## TlAgI₂ (No. 140)
GW (G₀W₀@r2SCAN) results
calculated minimum direct band gap: 2.71 eV
QP weight at the VBM: 0.79
QP weight at the CBM: 0.81
bandgap calculated with spin–orbit coupling (SOC): 2.38 eV
calculated lowest direct bandgap including spin-orbit interaction: 2.38 eV

## SrBi2Cu2O4Se2 (I4/mmm)
r2SCAN+rVV10 results
ρλ figure of merit along the worst transport axis: 254 ×10⁻¹⁶ Ω m²